Calculated properties

bare Co(0001) substrate, ordered monolayer of the phosphonic acid C18H39O3P (R-PO(OH)2 → RPO3H* + ½ H2, R = octadecyl), 3.17 molecules per nm², 1 per cell; rev-vdW-DF2 (remark: this kind of calculation missed its lab check; such tilts were far too large); tilt of the tails from the surface normal 57 degrees